r²SCAN+U run on K2NaTiF6 in Immm finished: crystal density = 2.99 g/cm³, formation energy ΔEcp relative to the most competing phases = -26 meV atom⁻¹
DFT (r2SCAN) run on Ti5MoC2N4 in P-3m1 finished: crystal density = 5.91 g/cm³, formation energy ΔEcp relative to the most competing phases = 45 meV atom⁻¹, crystal binding energy relative to isolated atoms = 6.75 eV atom⁻¹, density of states at the Fermi energy = 0.35 per eV per atom